In3TaO6 in P312
functional: TASK
excess of the minimum direct energy gap over Eg (DFT, TASK functional): 0.00 eV